Calculated properties

AlIr (P3m1, trigonal); GGA-PBEsol; density of states within about 0.2 eV of the Fermi level: 0.524 states/eV per atom